Computed values

At the r2SCAN meta-GGA level, NaGd2F7 (space group R-3m) shows a spacing of the two lowest conduction bands in the spin channel of the CBM of 0.00 eV, an effective mass of holes of 13 mₑ, a hole density-of-states effective mass of 19 mₑ, an effective density of states in the valence band at 300 K of 2.1e+21 cm⁻³ and an energy separation to the next valence band of the same spin of 0.22 eV.
According to r2SCAN meta-GGA, GdMgB5O10 (space group P2_1/c) has a spacing of the two lowest conduction bands in the spin channel of the CBM of 0.00 eV, an effective mass of holes of 15 mₑ, a hole density-of-states effective mass of 11 mₑ, an effective density of states in the valence band at 300 K of 8.6e+20 cm⁻³ and an energy separation to the next valence band of the same spin of 0.00 eV.
At the r2SCAN meta-GGA level, Na2Gd2MgSi4O12F2 (space group P2_1/c) shows a spacing of the two lowest conduction bands in the spin channel of the CBM of 0.00 eV, an effective mass of holes of 7.4 mₑ, a hole density-of-states effective mass of 8.0 mₑ, an effective density of states in the valence band at 300 K of 5.7e+20 cm⁻³ and an energy separation to the next valence band of the same spin of 0.00 eV.
At the r²SCAN+U level, NaNiAlF6 (space group P4_2nm) shows a spacing of the two lowest conduction bands in the spin channel of the CBM of 0.00 eV, a hole density-of-states effective mass of 23 mₑ, an effective density of states in the valence band at 300 K of 2.7e+21 cm⁻³ and an energy separation to the next valence band of the same spin of 0.00 eV.
According to r2SCAN meta-GGA, LaGd(PO4)2 (space group I-4m2) has a spacing of the two lowest conduction bands in the spin channel of the CBM of 0.00 eV, a separation between Ec↑ and Ec↓ of 1.31 eV, an effective mass of holes of 3.4 mₑ, a hole density-of-states effective mass of 6.5 mₑ, an effective density of states in the valence band at 300 K of 4.2e+20 cm⁻³ and an energy separation to the next valence band of the same spin of 0.00 eV.